Simulation summary

Y4Ag2InGa in R-3m, (11-20) surface, 12.8 Å film by HSE12 -> mean density of states in a window of roughly ±0.2 eV centred on EF 0.437 states/eV per atom
SnGe4C in I-4m2, tetragonal, (100) face, 7.6 Å slab, dangling bonds saturated with H by DFT-LDA -> mean density of states in a window of roughly ±0.2 eV centred on EF 0.052 states/eV per atom